monoclinic Pd₈Te₂Se (space group C2/m)
functional: r2SCAN
average QTAIM atomic volume of Pd: 16.4 Å3
average QTAIM atomic volume of Te: 19.4 Å3
average QTAIM atomic volume of Se: 17.4 Å3